Calculated properties

Within PET-OMat-S (machine-learned potential), In₂GaAl₂P₅ (Imm2) is found to have a lowest zone-center optical phonon frequency (negative if imaginary) of 62.12 cm^-1.
LaScGe (I4/mmm) was studied in DFT-PBEsol, where its lowest zone-center optical phonon frequency (negative if imaginary) equals 70.87 cm^-1.
Within PET-OMat-S (machine-learned potential), ScHgC₂ (P4/nmm) is found to have a lowest zone-center optical phonon frequency (negative if imaginary) of -71.34 cm^-1.
Within SevenNet-l3i5 (machine-learned potential), CuTa₃O₈ (Pmmn) is found to have a lowest zone-center optical phonon frequency (negative if imaginary) of -114.0 cm^-1.
Nb₇Fe₆ mu phase was studied in PET-OMat-S (machine-learned potential), where its lowest zone-center optical phonon frequency (negative if imaginary) equals 72.01 cm^-1.
Mn₂PdNiSb₂ (P6̄2m) was studied in PET-OMat-S (machine-learned potential), where its lowest zone-center optical phonon frequency (negative if imaginary) equals -27.06 cm^-1.
Within PET-OMat-S (machine-learned potential), Mg₁₄ZnIn (Amm2) is found to have a lowest zone-center optical phonon frequency (negative if imaginary) of 58.18 cm^-1.
CdHg4ZnS6 (Cm) was studied in Stillinger-Weber (force field), where its lowest zone-center optical phonon frequency (negative if imaginary) equals 61.03 cm^-1.
TlAlP₂ (R3m) was studied in PBE+D4, where its lowest zone-center optical phonon frequency (negative if imaginary) equals 61.24 cm^-1.
Ca₂SnVO₆ (P4/mmm) was studied in PET-OMat-S (machine-learned potential), where its lowest zone-center optical phonon frequency (negative if imaginary) equals -130.4 cm^-1.
Within PET-OMat-S (machine-learned potential), Nb₃VC₂ (P3m1) (+2.4% shear deformation between [0001] and [112̄0]) is found to have a lowest zone-center optical phonon frequency (negative if imaginary) of 43.21 cm^-1.
Within PET-OMat-S (machine-learned potential), B1 HfC ((001) biaxial strain, ε = -1%) is found to have a lowest zone-center optical phonon frequency (negative if imaginary) of 356.7 cm^-1.
ordered In₀.₂Ga₀.₈Sb (I4̄m2) was studied in PET-OMAD-S+D3(BJ) (machine-learned potential), where its lowest zone-center optical phonon frequency (negative if imaginary) equals 33.64 cm^-1.
B₂NP (R3m) was studied in PET-MAD-S 1.6 (machine-learned potential), where its lowest zone-center optical phonon frequency (negative if imaginary) equals 309.3 cm^-1.
Within DFT-PBEsol, Sc3InAl2N6 (Cm) is found to have a lowest zone-center optical phonon frequency (negative if imaginary) of 137.7 cm^-1.
A two-dimensional crystal of Sn₂PtS₄Se₂ was studied in PET-MAD-S 1.6 (machine-learned potential), where its lowest zone-center optical phonon frequency (negative if imaginary) equals 55.30 cm^-1.
α-K₂CO₃ (P6₃/mmc) (+3% [0001] uniaxial strain) was studied in DFT-PBE, where its lowest zone-center optical phonon frequency (negative if imaginary) equals 41.47 cm^-1, its relative permittivity εr (electronic contribution, averaged over directions) equals 2.236, its n_avg (long-wavelength limit, mean over directions) equals 1.496 and its birefringence (ne − no) equals -0.139. Measurements on unstrained K2CO3 (monoclinic) find a refractive index of 1.426 (at 589 nm, lower of two listed indices).
Within DFT-PBEsol, SnCoPF (P4/mmm) is found to have a lowest zone-center optical phonon frequency (negative if imaginary) of -148.6 cm^-1.
ordered Sb₂Te₀.₅Se₀.₅ (P3̄m1) was studied in SevenNet-0 (machine-learned potential), where its lowest zone-center optical phonon frequency (negative if imaginary) equals 16.65 cm^-1.
CoNiAl₂ (Fm3̄m) was studied in MACE-MPA-0 (machine-learned potential), where its lowest zone-center optical phonon frequency (negative if imaginary) equals 190.0 cm^-1.
Within DFT-PBEsol, C₅Si (P3m1) ((0001) biaxial strain, ε = +1.5%) is found to have a lowest zone-center optical phonon frequency (negative if imaginary) of 278.8 cm^-1, a relative permittivity εr (electronic contribution, averaged over directions) of 6.938, a n_avg (long-wavelength limit, mean over directions) of 2.634 and a birefringence (ne − no) of -0.054.
Within PET-OMAD-S+D3(BJ) (machine-learned potential), nantokite (CuCl) (+4.5% [110] uniaxial strain) is found to have a lowest zone-center optical phonon frequency (negative if imaginary) of 170.9 cm^-1.
monoclinic InSe (C2/m) was studied in DFT (LDA) (remark: doubtful: it relaxed to a cell whose proportions differ from the given one's by over 8%), where its lowest zone-center optical phonon frequency (negative if imaginary) equals 47.68 cm^-1.
ordered Ge₀.₂₅Si₀.₇₅ (C2/m) (P = 3 GPa) was studied in DFT-PBEsol, where its lowest zone-center optical phonon frequency (negative if imaginary) equals 82.30 cm^-1.